Calculated properties

Formula & Symmetry & System & Theory & Remark & Result \\
\hline
rock salt Al0.67Sc0.33N with P on 2.08% of the anion sites & - & stress-free, one quasi-random Al32Sc16PN47 cell & r2SCAN+rVV10 & - & average QTAIM atomic charge of Al 2.52 e; average QTAIM atomic charge of Sc 1.89 e; average QTAIM atomic charge of N -2.31 e; average QTAIM atomic charge of P -2.24 e \\
diffusion of the substitutional Ni–V_Ru complex along the [1-10]-axis Σ3 (111) symmetric tilt grain boundary of RuAl (CsCl type) & - & - & DFT (PBEsol) & not checked against measurements & defect formation energy at the boundary minus that of the same defect in bulk RuAl -0.92 eV \\
the gas-phase dissociative electron attachment e⁻ + VHEt3 → VHEt2⁻ (rearranged) + C2H5 & - & - & ωB97M-V//ωB97X-D3(BJ) & not checked against measurements; unsure, as CCSD(T) disagrees & thermochemical threshold E$_{th}$(0 K) 0.78 eV \\
180° domain wall on the (010) plane of Pca2_1 HfO$_{2}$ & - & with the tetragonal pattern kept and the polar layers shifted by half a cell, strained across the polar axis by +1.5% along a and 0% along b & DFT (PBEsol) & not checked against measurements & E$_{DW}$ 361 mJ/m²; E$_{m}$ of the whole wall for one step, with O retained in its cation tetrahedron 25.5 mJ/m²; change in polarization across the wall, with oxygen staying in its cation tetrahedron 102.9 μC cm⁻² \\
gallium(III) nitride & - & Mg$_\text{Ga}$–Zn$_\text{Ga}$, charge 0, spin 1, about Cs symmetry, nucleus: Ga with 4 N at 1.92 to 1.95 Å, 1.92 Å from the atom with the most spin, mean of 2 alike & r2SCAN on HSE06 geometries & probably depends on the cell's size; the isotropic part lacks core polarization; in a test radical the isotropic part was over 25% off the all-electron value & A$_{iso}$(⁶⁹Ga) -49.1 MHz; axial hyperfine coupling constant b of ⁶⁹Ga (with A∥ = a + 2b) -0.50 MHz \\
fluorinated anatase TiO2(001), with 4.7 terminal F per nm² & - & recoil ejection of Ti from the surface, kick along the outward normal to the Ti atom, which has 5 Ti-O bonds to the surface and lies 1.67 Å below the highest atom, 1.28 nm² cell at 0 K, one trajectory after a recoil of 15.93 eV, the departing fragment being the kicked atoms with any ligands that hung on them, less any that have broken away & r2SCAN molecular dynamics & - & vertical rise of the escaping fragment at 88.8 fs 3.51 Å; vertical rise of the escaping fragment at 121.8 fs 4.06 Å; vertical rise of the escaping fragment at 151.75 fs 4.52 Å \\
alpha-aluminum oxide & - & Ag$_\text{i}$, charge 0, spin 1/2, about C3 symmetry, nucleus: O with 3 Al at 1.80 to 1.90 Å and 1 Ag at 2.22 Å, 2.46 Å from the atom with the most spin, mean of 3 alike & r2SCAN on HSE06 geometries & this charge is never the stable one; in a test radical the isotropic part was over 25% off the all-electron value & ¹⁷O isotropic hyperfine coupling constant -152 MHz; anisotropic part b of the ¹⁷O hyperfine interaction (A∥ = a$_{iso}$ + 2b) -15.8 MHz \\
Si(111):OH (one OH bound to each first-layer Si) & - & etch step (*Si)3Si(OH) + HBr(g) → (*Si)3SiBr + H2O(g) (HBr replacing OH), 1.15 nm² cell & transition-state theory on rev-vdW-DF2//r2SCAN+rVV10 & r2SCAN+rVV10 missed its lab check on barriers; a higher saddle may lie on the way; the saddle covers only a later part of the step & log10(k/s⁻¹) for barrier crossing from the adsorbed state at 25 °C 3.3; log10(k/s⁻¹) for barrier crossing from the adsorbed state at 250 °C 7.2; log10(k/s⁻¹) for barrier crossing from the adsorbed state at 600 °C 9.3 \\
zinc(II) oxide & - & Li$_\text{Zn}$–Si$_\text{Zn}$, charge +1, Cs symmetry, local vibrational mode: the 7th highest of 8 found about its light atoms, in a phonon gap & DFT (r2SCAN) & further local modes may be missing & kinetic energy distribution (KED) fraction for the Li atom in the defect 0.67; mode kinetic energy fraction on O at 1.66 Å from the defect's Si 0.08; mode kinetic energy fraction on O at 1.95 Å from the defect's Li 0.03; mode kinetic energy fraction on O at 1.64 Å from the defect's Si 0.02; angle between the c axis and the displacement of the defect Li atom 62 degrees \\
ScAl7N8 & Cm & Mn on Sc's site, an ordered alloy & r2SCAN with HSE06 band edges & a further charge may be stable; this method missed its lab check & maximum stable charge state, q$_{max}$ 2 e; lowest stable charge state -1 e \\
magnesia & - & Zn$_\text{i}$, neutral & HSE06 (partly with r2SCAN force constants) + T-matrix and Boltzmann transport & the same calculation in r2SCAN missed its lab check & defect concentration for a 10% reduction in lattice thermal conductivity at 300 K 9e+18 cm⁻³; defect concentration for a 50% reduction in lattice thermal conductivity at 300 K 1.3e+20 cm⁻³ \\
hexafluorobutadiene adsorbed on Si0.5Ge0.5(100), with OH on each dimer's Si and H on its Ge, on alternate sides of the row & - & coverage 0.82 per nm², intact & rev-vdW-DF2//r2SCAN+rVV10 & not checked against measurements; one random arrangement of the alloy; at best metastable, as a reacted form is lower in r2SCAN+rVV10 & adsorption energy (negative if bound) -0.39 eV \\
In-Zn-O in the amorphous phase (In:Zn at. ratio 1:1) & - & O atom (bonded to 3 In and 1 Zn; 3.57 Å from the defect) at interstitial H (charge +1; as a hydroxyl; nearest metals Zn at 2.5 Å, Zn at 2.5 Å, In at 2.7 Å, In at 3.0 Å and In at 3.0 Å) & DFT (r2SCAN) & not checked against measurements; a learned potential made the glass; without the cell's charged background, about 0.2 eV higher per unit of positive charge; with the core hole its sign may differ & initial-state ΔBE(O 1s) vs. the O mean in the defect-free film 0.45 eV; initial-state O 1s core-level shift (CLS) from the same atom's binding energy in the pristine structure 0.11 eV \\
Ga-Zn-O in the amorphous phase (Ga:Zn at. ratio 1:2) & - & O atom (bonded to 1 Ga and 2 Zn at 1.79 to 1.96 Å) (the higher in coupling of 2 such), defect-free, quenched sample 6 & LAK on r2SCAN geometries & such values missed their lab check; a learned potential made the glass & C_Q(¹⁷O) 4.68 MHz \\
the gas-phase oxidative addition RhH(PF3)3 + CH4 → RhH2(CH3)(PF3)3 & - & - & transition-state theory with Eckart tunneling on ωB97M-V//ωB97X-D3(BJ) & this method missed its lab check on rates; may be far slower at low pressure & log10(k$_{∞}$/cm³ molecule⁻¹ s⁻¹) at 100 °C -25.0; log10(k$_{∞}$/cm³ molecule⁻¹ s⁻¹) at 200 °C -22.4; log10(k$_{∞}$/cm³ molecule⁻¹ s⁻¹) at 300 °C -20.7; log10(k$_{∞}$/cm³ molecule⁻¹ s⁻¹) at 400 °C -19.4 \\
reaction BCl$_{3}$(thf)(g) + e⁻ → BCl$_{3}$⁻(g) + THF(g) & - & thf: tetrahydrofuran & CCSD(T)//ωB97X-D3(BJ) & not checked against measurements & thermochemical threshold E$_{th}$(0 K) 0.30 eV \\
unsupported (111) thin film of fluorite-structured CeO$_{2}$ (Fm-3m) with 5 cation layers & - & at -2% biaxial strain, bare & PBEsol on r2SCAN+rVV10 geometries & not checked against measurements & surface energy σ (mean of both faces, relative to the equally strained crystal) 0.72 J/m^2; energy relative to the bulk cubic (fluorite, Fm-3m) phase without strain 234.2 meV per cation; energy of the equally strained crystal that it was cut from relative to the bulk cubic (fluorite, Fm-3m) phase without strain 13.9 meV per cation; magnitude of the vacuum-level step across the film 0.00 eV \\
4H-silicon carbide & - & Ga$_\text{Si}$–S$_\text{C}$, 4H polytype, charge 0, spin 1/2, on the hexagonal site of C and the hexagonal site of Si, about C1 symmetry, nucleus: Si with 3 C at 1.84 Å and 1 S at 2.17 Å, 3.62 Å from the atom with the most spin & r2SCAN on HSE06 geometries & may not be the lowest state of this charge; the cell is far too small for this state; sensitive to the k-mesh; the isotropic part lacks core polarization & Si-29 contact hyperfine constant -17.2 MHz; b(²⁹Si) (A∥ = a + 2b) -8.12 MHz \\
reaction Al(CH3)3* → Al(CH3)2* + CH3* on Al-terminated γ-TiAl(110) precovered with 4.4 N(CH3)2 per nm² & - & 1.37 nm² cell & r2SCAN+rVV10//rev-vdW-DF2 & the same calculation in rev-vdW-DF2 missed its lab check on clean surfaces' barriers; the saddle has no imaginary mode on a rigid slab; the layer rearranges into a higher form than its reference, and a lower one may exist; the slab's lower magnetic state isn't used & E$_{TS}$ relative to the gas-phase reactant 0.80 eV \\
tantalum metal & Im-3m & nickel atoms randomly occupying tantalum lattice sites, 3.0 per 100 lattice sites, atoms at rest, averaged over directions & r2SCAN + Kubo-Greenwood on PBEsol geometries & - & ρ$_{0}$ 11.1 μΩ·cm; ρ$_{res}$/c (c = defect concentration) 3.7 μΩ cm per % of sites \\
Ag(111) surface carrying 13.9 adsorbed oxygen atoms per nm², with no termination before adsorption & - & 0.86 nm² cell & r2SCAN+rVV10 & a rebuilt layer, which a real surface needn't reach & average Bader charge on added O atoms coordinated to 4 Ag -0.99 e; d_O-Ag (avg.), added O bound to 4 Ag 2.171 Å \\
[As(C$_{3}$H$_{2}$O$_{4}$)(OH)$_{2}$]⁻ in aqueous solution & - & trigonal pyramidal, singlet, ligand bound by 1 carboxyl O; ligand, in any protonation state: malonate & ωB97M-V/SMD//B3LYP-D4 with 12 explicit outer waters & - & total IAO charge on the outer water molecules -0.28 e \\
beta-gallium(III) oxide & C2/m & N$_\text{O}$–Sn$_\text{Ga}$, charge +1, spin 1/2, on the Ga site with 6 O at a mean 2.00 Å and the O site with 3 Ga at a mean 1.87 Å, about Cs symmetry, nucleus: Ga with 4 O at 1.82 to 1.89 Å, 3.46 Å from the atom with the most spin, mean of 2 alike & hybrid DFT (HSE06) & the isotropic part lacks core polarization & ⁶⁹Ga principal hyperfine coupling constant (smallest in magnitude) -6.68 MHz; ⁶⁹Ga principal hyperfine coupling constant (second largest in magnitude) -7.64 MHz; largest-magnitude principal value of the ⁶⁹Ga hyperfine tensor -7.82 MHz \\
gas-phase dissociative electron attachment e⁻ + GeCl2(NEtMe) → GeCl2 + NEtMe⁻ & - & - & CCSD(T)//ωB97X-D3(BJ) & not checked against measurements & thermochemical threshold E$_{th}$(0 K) 0.66 eV \\
Cd–Te oxidation by Br$_{2}$(aq) in CdTe modeled as the Cd(OH)(H$_{2}$O)$_{2}$-TeH cluster & - & 3 further explicit waters, etchant at 1 mol/L, multistep oxidation & LC-ωPBE-D3(BJ)/SMD//B3LYP-D4 & this method missed its lab check; no saddle was found, so a constrained structure stands in for it; a structure keeps a stray imaginary mode; includes the metal's uptake of water; the metal may hold too few waters & first transition-state free energy referenced to the reactants at infinite separation (tellurium–bromine bond formation, 25 °C) 5.9 kJ/mol; free energy of the Te–Br bond-forming transition state TS3 relative to the isolated reactants at 25 °C -126.0 kJ/mol \\
reaction TiF4(g) + Si3H8(g) → TiSi2(s) + SiF4(g) + 4 H2(g) & - & - & ωB97M(2) with measured sublimation enthalpies and rev-vdW-DF2's formation energy of the solid & the same calculation in ωB97M-V missed its lab check & heat of reaction at 298 K (ΔH) -2.62 eV \\
(001) SnF$_{4}$ surface & - & reaction Sn* + 4 F* + 4 Zn(C2H5)2(g) → Sn vacancy + Sn(C2H5)4(g) + 4 ZnF(C2H5)(g) at a top Sn atom (originally bonded to 6 F), 1.65 nm² cell & RPBE//r2SCAN+rVV10 & r2SCAN+rVV10 missed its lab check on which materials etch & net reaction energy per atom removed -0.10 eV \\
elementary step Ir(CH$_{2}$CHCH$_{2}$)$_{2}$* + H* → Ir(CH$_{2}$CHCH$_{2}$)* + CH$_{3}$CHCH$_{2}$* on Ir(100) & - & - & harmonic transition-state theory on RPBE//rev-vdW-DF2 & only an estimate, as no saddle converged & base-10 logarithm of the per-site forward rate constant in s⁻¹ at 200 °C and unit coverages -1.4; base-10 logarithm of the per-site forward rate constant in s⁻¹ at 300 °C and unit coverages 1.2; base-10 logarithm of the per-site forward rate constant in s⁻¹ at 400 °C and unit coverages 3.0; log10(k$_{rev}$/s⁻¹) at 300 °C, per site at unit coverages 2.8 \\
In-Ga-Zn oxide (amorphous, 2:3:1 metal atomic ratio) & - & O atom (bonded to 1 In and 3 Ga; to 1 In and 2 Ga without the defect; 2.59 Å from the defect) at interstitial H (charge -1; as H on metal; nearest metals Ga at 1.9 Å, Ga at 2.0 Å, In at 2.0 Å, Zn at 2.6 Å and In at 3.3 Å) & HSE06 on r2SCAN geometries & such values missed their lab check; a learned potential made the glass; usually not the lowest form at this charge & C_Q(¹⁷O) -3.42 MHz \\
hexagonal 2H-WSe$_{2}$ (P63/mmc) with Se sites 2.08% occupied by Br (6.7×10²⁰ dopants/cm³) & - & bulk layered crystal, periodic array of neutral dopants, at the undoped r2SCAN+rVV10 lattice, no spin-orbit coupling & HSE06 on r2SCAN+rVV10 geometries & not checked against measurements; its carriers are neither clearly free nor bound & scattering potential of the dopant for conduction electrons (product of cell volume and r.m.s. matrix element, wave vector change 0.64 Å⁻¹, 0.01 eV from the band edge) 55 eV Å³ \\
TiN(111)/Hf$_{0.5}$Zr$_{0.5}$O$_{2}$ (orthorhombic)/TiN(111) + 5.6 O/nm² & - & Ti atom (bonded to 4 N at 2.05 to 2.13 Å and 2 O at 2.14 to 2.21 Å; bonded to the added N; in the electrode's outer plane that the polarization points towards) at interstitial N (1.5 Å outside the electrode's outer plane that the polarization points towards) in a stack & PBEsol ΔSCF on r2SCAN geometries & atoms' shifts narrowly missed their lab check; one small model of the interface; the oxide has a head-to-head domain wall; includes a wider rearrangement of the stack & E$_{B}$(Ti 2p, with defect) − E$_{B}$(Ti 2p, same atom without defect) -0.02 eV; initial-state contribution to the Ti 2p core-level shift relative to the same atom without the defect -0.12 eV; screening part of the defect-induced Ti 2p core-level shift (same atom, with vs. without the defect) 0.10 eV \\
clean monoclinic ZrO$_{2}$(-111) slab & - & surface Zr atom (bonded to 6 O and H; 1.3 Å below the adsorbate-free surface's top heavy atom) beside intact adsorbed trisilylamine, coverage 0.75 per nm² & r2SCAN ΔSCF on r2SCAN+rVV10 geometries & its lab check passed, but had no case like this; at best metastable, as a reacted form is lower; less sure for a transition metal in a compound & Zr 3d5/2 binding energy shift relative to the substrate peak -0.05 eV; initial-state component of the Zr 3d5/2 binding energy shift with respect to the substrate line 0.03 eV; core-hole screening contribution to the Zr 3d5/2 BE shift relative to the substrate signal -0.08 eV \\